According to DFT-HSE06, the (0 1 0) facet of Sr₂PbSnO₆ (P2₁/c) (5.9 Å thick film) has a computed energy gap of 2.8 eV. At the DFT-PBEsol level, NaSr₂O₆I (Fm3̄m) shows a bulk modulus B of 91 GPa.